DFT results

crystal, system, theory, remark, "interstitial-F binding energy (positive if bound) relative to 2 separate F_i 5.1 Å into amorphous InGaZnO₄, Fermi energy at the a-InGaZnO₄ CBM [eV]"
an O vacancy with added 2 F near the interface of amorphous SiO2 on amorphous InGaZnO4, 1.2 Å into the amorphous InGaZnO4 from interface 2, HSE, one site in one model; not checked against measurements, 2.26